{"formula": "orthorhombic Mg5TiSn2", "sg": "#21", "case": "at the lattice parameters of Mg5TiAl2", "xc": "SOGGA", "electronic DOS in a window of about ±0.2 eV centered on the Fermi energy [states/eV per atom]": 0.577, "electron spin polarization in an energy window around E_F [%]": 2.16, "maximum atom-resolved spin moment [μB]": 0.698}
{"formula": "orthorhombic NiAl", "sg": "#38", "xc": "GGA-PBEsol", "electronic DOS in a window of about ±0.2 eV centered on the Fermi energy [states/eV per atom]": 0.621}
{"formula": "BaMgCu2", "sg": "R-3m", "case": "on the lattice of BaMgAu2", "xc": "BEEF-vdW", "electronic DOS in a window of about ±0.2 eV centered on the Fermi energy [states/eV per atom]": 0.557, "mean Fermi speed [10⁵ m/s]": 5.587}
{"formula": "rhombohedral CoNi3", "sg": "#166", "xc": "OFR2", "electronic DOS in a window of about ±0.2 eV centered on the Fermi energy [states/eV per atom]": 1.175, "mean Fermi speed [10⁵ m/s]": 3.072, "electron spin polarization in an energy window around E_F [%]": -73.12, "maximum atom-resolved spin moment [μB]": 1.733, "observed": "CoNi3 (Fm-3m): ordered moment = 1.9 μB (for Co, neutron diffraction)"}
{"formula": "orthorhombic CdSn3O4", "sg": "#38", "xc": "r2SCAN+rVV10", "electronic DOS in a window of about ±0.2 eV centered on the Fermi energy [states/eV per atom]": 0.033}
{"formula": "monoclinic Cu2Te2S", "sg": "#12", "case": "+1.5% equibiaxial strain in (001)", "xc": "HSE", "electronic DOS in a window of about ±0.2 eV centered on the Fermi energy [states/eV per atom]": 0.276, "elastic strain energy [meV atom⁻¹]": 1.680, "mean biaxial stress (tension positive) [GPa]": 0.707}
{"formula": "tetragonal AgCu2Al", "sg": "#123", "xc": "LDA", "remark": "doubtful: it relaxed to a cell whose proportions differ from the given one's by over 8%", "electronic DOS in a window of about ±0.2 eV centered on the Fermi energy [states/eV per atom]": 0.289, "mean Fermi speed [10⁵ m/s]": 10.83}
{"formula": "rhombohedral Ag2ZnIn", "sg": "#160", "xc": "PBEsol+D3", "electronic DOS in a window of about ±0.2 eV centered on the Fermi energy [states/eV per atom]": 0.328, "mean Fermi speed [10⁵ m/s]": 10.93}
{"formula": "monoclinic Mo2SeTe3", "sg": "#6", "case": "under uniaxial strain of +3% in the [100] direction, other dimensions fixed", "xc": "LDA", "electronic DOS in a window of about ±0.2 eV centered on the Fermi energy [states/eV per atom]": 0.402, "elastic strain energy [meV atom⁻¹]": 9.992, "uniaxial tensile stress (negative in compression) [GPa]": 4.470}
{"formula": "orthorhombic Sn3Pb2Si3", "sg": "#38", "case": "P = 1 GPa", "xc": "GGA-PBEsol", "electronic DOS in a window of about ±0.2 eV centered on the Fermi energy [states/eV per atom]": 0.150}
{"formula": "MgZnSn", "sg": "F-43m", "xc": "LDA (VWN)", "electronic DOS in a window of about ±0.2 eV centered on the Fermi energy [states/eV per atom]": 0.239, "mean Fermi speed [10⁵ m/s]": 9.158}
{"formula": "Ta4RhCu", "sg": "Cmmm", "xc": "GGA-PBEsol", "electronic DOS in a window of about ±0.2 eV centered on the Fermi energy [states/eV per atom]": 0.967}
{"formula": "orthorhombic WMo5", "sg": "#65", "xc": "HSE", "electronic DOS in a window of about ±0.2 eV centered on the Fermi energy [states/eV per atom]": 0.439}
{"formula": "cubic Cs2NaZnF6", "sg": "#225", "xc": "GGA-PBEsol", "remark": "doubtful: the average over energy may be far from the value at the Fermi level itself, and can even change the other way", "electronic DOS in a window of about ±0.2 eV centered on the Fermi energy [states/eV per atom]": 0.954}
{"formula": "Ir5Ni", "sg": "P4/mmm", "case": "-1% biaxial strain in the (110) plane", "xc": "HSE12", "electronic DOS in a window of about ±0.2 eV centered on the Fermi energy [states/eV per atom]": 0.579, "elastic strain energy [meV atom⁻¹]": 5.797, "mean biaxial stress (tension positive) [GPa]": -7.166}
{"formula": "tetragonal La2RuGaSb", "sg": "#123", "xc": "vdW-DF-cx", "electronic DOS in a window of about ±0.2 eV centered on the Fermi energy [states/eV per atom]": 0.450}